Calculated properties

Task: estimate the WC result for 2H-zinc sulfide (initial structure: wurtzite) (remark: doubtful: the k-mesh, or the interpolation on it, may be too coarse).
Answer: energy relative to the P63mc (form 1) structure 1.47 meV/atom

Q: What does r2SCAN give for wurtzite silicon carbide (initial structure: wurtzite) (remark: doubtful: it includes the strain energy of another functional's geometry)?
A: The energy relative to the P63mc (form 1) structure is 3.96 meV/atom.